rhombohedral C2BiSbO6 (R3m, no. 160) by rVV10 (remark: doubtful: the cell and its end members may not have kept one structure) => alloy formation enthalpy from the R-3m parent compounds CBiO3 and CSbO3 0.288 meV atom⁻¹